{"compound": "alpha′-Ag3In", "space_group": "Pm-3m", "system": "Bi atom occupying an In lattice site (Bi_In), 1 of 8 replaced", "method": "GGA-PBEsol", "remark": "doubtful", "density of states within about 0.4 eV of the Fermi energy [states/eV per atom]": 0.324}
{"compound": "InGa4P5", "space_group": "R3m", "method": "MACE-MPA-0+D3(BJ) (machine-learned potential)", "bulk modulus B0 [GPa]": 80}
{"compound": "Zr2SbP(11-20) surface", "space_group": "P6_3/mmc", "system": "3.8-Å-thick slab", "method": "BEEF-vdW", "E_vac − EF [eV]": 4.76}
{"compound": "VSnS4", "space_group": "Imma", "system": "(110) surface, 4.9 Å film", "method": "DFT-LDA", "remark": "doubtful: it includes the strain energy of another functional's geometry", "E_surf [J/m^2]": 0.37}
{"compound": "TiCoPtGa", "space_group": "I-4m2", "method": "GGA-PBEsol", "minimum optical phonon frequency ω_min at the Γ point (imaginary modes negative) [1/cm]": 129.6}
{"compound": "Ca2SnO4", "space_group": "Pbam", "system": "W atom occupying a Sn lattice site (W_Sn), 1 of 4 replaced", "method": "N12", "total spin magnetic moment of the cell [μB]": 0.001, "maximum site-projected spin moment [μB]": 0.000}
{"compound": "BaRh2Si2", "space_group": "P21/c", "system": "(010) surface, 6.6 Å film", "method": "GGA-PBEsol", "density of states within about 0.2 eV of the Fermi energy [states/eV per atom]": 0.550}
{"compound": "hexagonal TaSi2", "method": "HSE", "density of states within about 0.2 eV of the Fermi energy [states/eV per atom]": 0.262}